DFT results

Task: estimate the RPBE on rescaled r2SCAN geometries result for carbon trapped by the silicon vacancy in hexagonal VSi2 (vanadium disilicide) [#180] (C next to 5 Si and 5 V) (remark: not checked against measurements).
Answer: binding energy of interstitial C to the vacancy (positive if they attract, without zero-point energy) 1.70 eV and binding energy of interstitial C to the vacancy (positive if they attract, with zero-point energy from r2SCAN) 1.76 eV